Computed values

Cl7FGe2Sn in Cm by DFT-HSE06 -> computed band gap E_g 2.73 eV
BCCoLa in P4/nmm by HISS (remark: doubtful: the cells may be in different spin or electronic states, so their differences needn't come from the stated change) -> density of states within about 0.2 eV of the Fermi energy 0.347 states/eV per atom, DOS spin polarization near E_F -55.04 %, max. atomic spin moment m_s 1.681 μB
AlO6TaTi in P4_2nm, (100) surface, 6.9 Å film by DFT-PBEsol -> ionisation energy 7.85 eV
SbScTe4Tl2 in P2/m, substitutional Cd impurity at the Tl site (Cd_Tl) (site 1 of 2), 1 in 8 by DFT-r2SCAN -> computed gap between the highest occupied and lowest unoccupied levels 0.000 eV, computed largest E_g near the Fermi energy 0.206 eV
CoPSrZn in P4/nmm, (101) surface, 7.0 Å film by DFT-PBEsol -> density of states within about 0.2 eV of the Fermi energy 0.549 states/eV per atom, max. atomic spin moment m_s 0.000 μB
Mn2GeBr6 in C2/m, sheet, 2 layers by HISS -> net magnetization 1.11 μB/atom
FeMnSi in P-62m, (10-10) surface, 10.9 Å film by DFT-HSE06 (remark: doubtful) -> E_vac − E_F 4.31 eV
S5TeZr3, substitutional Br impurity at the S site (Br_S) (site 1 of 2) in a sheet, 1 in 20 by DFT-HSE06 -> computed largest E_g near the Fermi energy 1.438 eV, computed gap between the highest occupied and lowest unoccupied levels 0.000 eV